Q: What does r²SCAN give for Mo$_4$N$_3$ (space group Imm2)?
A: The average Bader volume per Mo atom is 12.2 Å3 and the average Bader volume per N atom is 9.1 Å3.